| Formula | System | Theory | Remark | Work function [eV] |
|---|---|---|---|---|
| GeSb2Se4 | sheet, two layers, parallel, Se over a deeper Se | rev-vdW-DF2 | doubtful: the k-mesh, or the interpolation on it, may be too coarse | 5.8 |
| ordered GeSe0.5Te0.5 | sheet, parallel-stacked bilayer, Se on top of Ge | rev-vdW-DF2 | doubtful | 3.7 |
| ZnPbSe2 | sheet, 2L, θ = 0°, Se-over-hollow registry | LDA | doubtful | 2.9 |
| NbTaCSe2 | sheet, double layer, interlayer rotation 180°, Se at the C top site | r²SCAN+D3(BJ) | doubtful | 5.2 |
| Ni2AsSe2 | sheet, two monolayers in the same orientation, selenium above selenium | HSE06+D3(BJ) | - | 5.5 |
| SnNi2Te2 | sheet, double layer, interlayer rotation 180°, Te at the Sn top site | LDA | - | 5.1 |
| TaSe2 | sheet, double layer, interlayer rotation 180°, Se–Se eclipsed across the interface | r²SCAN+D3(BJ) | - | 4.8 |
| WSTe | sheet, parallel-stacked bilayer, S on top of Te | r2SCAN | doubtful | 3.1 |
| ZnSnS2 | sheet, bilayer, one layer rotated by 180°, S at the hollow site | PBEsol | doubtful | 3.4 |
| Co2AsTe2 | sheet, parallel-stacked bilayer, Te on top of Co | rVV10 | - | 4.8 |
| GaNi3Te2 | sheet, double layer, interlayer rotation 180°, Te at the Ni top site | r²SCAN+rVV10 | - | 4.4 |
| InSb2Te4 | sheet, two monolayers in the same orientation, tellurium above tellurium | r²SCAN+D3(BJ) | - | 4.6 |